[PBEsol] α-cristobalite SiO2(101) with a single-silanol density of 4.9 nm⁻², band of the O-H stretch of weakly hydrogen-bonded OH bonded to Si (one mode per cell) at the reacting site before the step O-HfCl3* + H → O-HfCl2* + HCl (earlier: HfCl4 binds at O-H and loses Cl as HCl), in-plane cell area of 1.6 nm² (remark: not checked against measurements; rough, from few k-points): sum of the two in-plane components of the infrared intensity per cell = 220 km/mol
[r2SCAN] amorphous 2:1:2 indium-gallium-zinc oxide, In atom (with a share of the trapped electrons; neighbours O at 2.11, 2.18 and 2.25 Å; nearest metal In at 2.89 Å; 4.06 Å from the defect) at interstitial H (charge -1; as a hydroxyl; nearest metals Zn at 2.4 Å, In at 2.5 Å, Zn at 2.7 Å, In at 2.9 Å and In at 3.0 Å) (remark: a learned potential made the glass; it may ionize in a larger cell; metals trap two of the electrons, and in HSE06 such forms are almost never as stable as charge +1): Δns in the atomic sphere relative to the same atom without the defect = 0.20